Calculations on gaseous Se(NCO)2 (name: bis(isocyanato)selenium) with binary-encounter-Bethe (BEB) theory on G0W0 levels//ωB97X-D3(BJ) (remark: not checked against measurements) yield a 70 eV total electron ionisation (EI) cross-section of 12.7 Å², a 100 eV total electron ionisation (EI) cross-section of 12.7 Å², a 200 eV total electron ionisation (EI) cross-section of 10.5 Å², a 500 eV total electron ionisation (EI) cross-section of 6.38 Å² and a 1000 eV total electron ionisation (EI) cross-section of 3.92 Å². Calculations on gaseous WOCl (name: chlorooxotungsten) with binary-encounter-Bethe (BEB) theory on G0W0 levels//ωB97X-D3(BJ) (remark: not checked against measurements) yield a 70 eV total electron ionisation (EI) cross-section of 10.1 Å², a 100 eV total electron ionisation (EI) cross-section of 9.85 Å², a 200 eV total electron ionisation (EI) cross-section of 7.88 Å², a 500 eV total electron ionisation (EI) cross-section of 4.67 Å² and a 1000 eV total electron ionisation (EI) cross-section of 2.84 Å².